Calculated properties

[DFT-PBE] La5Tl3I (space group P6_3/mcm, No. 193): magnetic moment = 0.0 Bohr magnetons per atom